Simulation summary

Ti3Pd2PtIn3 in P-62m by MACE-MPA-0 (machine-learned potential) (remark: doubtful: the cell and its end members may not have kept one structure) => mixing energy relative to TiPdIn and TiPtIn in the P-62m structure 37.57 meV per atom